Simulation summary

Crystal & Symmetry & System & Method & Remark & Result \\
\hline
monoclinic HfO2 & P21/c & N on O's site next to Ta on Hf's site, on the O site with 3 Hf neighbours at a mean 2.08 Å, net spin 1 μB at charge +3 and 0 μB at charge +2, in a metastable form at charge +2 & DD-r²SCAN & one charge is never the lowest (negative U); the pair isn't bound at some charges & mass-weighted displacement ΔQ between charge states +3 and +2 2.95 amu^½ Å; maximum displacement of any atom between the q = +3 and q = +2 geometries 0.15 Å \\
gas-phase reaction MoI₄ + HCOOH → Mo(HCOO)I₃ + HI & - & - & ωB97M-V//ωB97X-D3(BJ) & this method missed its lab check on transition metals' reaction enthalpies & molar reaction enthalpy ΔrH at T = 298 K 20.8 kJ mol⁻¹; Gibbs free energy of reaction at 100 °C and 1 bar 23.1 kJ mol⁻¹; Gibbs free energy of reaction at 200 °C and 1 bar 23.2 kJ mol⁻¹; Gibbs free energy of reaction at 300 °C and 1 bar 23.0 kJ mol⁻¹; Gibbs free energy of reaction at 400 °C and 1 bar 22.6 kJ mol⁻¹ \\